Computed values

r2SCAN meta-GGA predicts that B1 Mo1 Ti1 (Cmcm) has a resistivity ρ at 300 K of 11 μΩ·cm.
r2SCAN meta-GGA predicts that Lu1 Mg2 (Fd-3m) has a resistivity ρ at 300 K of 18 μΩ·cm.
r2SCAN meta-GGA gives Dy1 Ir2 Si2 (I4/mmm) a resistivity ρ at 300 K of 18 μΩ·cm.
r2SCAN meta-GGA gives P3 Sn4 (R-3m) a resistivity ρ at 300 K of 22 μΩ·cm.
r2SCAN meta-GGA predicts that B2 Ti1 W1 (Amm2) has a resistivity ρ at 300 K of 12 μΩ·cm.
GGA-PBEsol gives Nb5 S2 Se2 (C2/m) a resistivity ρ at 300 K of 71 μΩ·cm.
r2SCAN meta-GGA predicts that Al2 Mo1 Ti3 (P-3m1) has a resistivity ρ at 300 K of 60 μΩ·cm.